With B3LYP-D4/C-PCM with 12 explicit outer waters, we obtain for the monoanion [Cu(SO4)(OH)(H2O)4]⁻ in water solution (octahedral, doublet, ligand bound by 1 sulfuryl O; ligand, in any protonation state: sulfate) a mean bond length from Cu to the ligand's sulfuryl O of 2.016 Å, an average Cu–O distance to the hydroxo ligands of 1.936 angstrom, a ⟨r(Cu–OH2)⟩ of 2.287 angstrom, a hydrogen-bond number NHB (donor: solute, acceptor: outer waters) of 7 and a total number of HBs accepted from the outer solvating waters of 10.

With B3LYP-D4/C-PCM with 12 explicit outer waters, we obtain for aqueous [Cu(HSO4)(H2O)3] (seesaw, singlet, ligand bound by 1 sulfuryl O, protonated at sulfuryl O; ligand, in any protonation state: sulfate) (remark: a species often fell apart among outer waters) a mean bond length from Cu to the ligand's sulfuryl O of 2.358 Å, a ⟨r(Cu–OH2)⟩ of 2.103 angstrom, a hydrogen-bond number NHB (donor: solute, acceptor: outer waters) of 5 and a total number of HBs accepted from the outer solvating waters of 4.

With B3LYP-D4/C-PCM with 12 explicit outer waters, we obtain for [Cu(SO4)(H2O)5](aq) (octahedral, doublet, ligand bound by 1 sulfuryl O; ligand, in any protonation state: sulfate) a mean bond length from Cu to the ligand's sulfuryl O of 1.983 Å, a ⟨r(Cu–OH2)⟩ of 2.199 angstrom, a hydrogen-bond number NHB (donor: solute, acceptor: outer waters) of 8 and a total number of HBs accepted from the outer solvating waters of 6.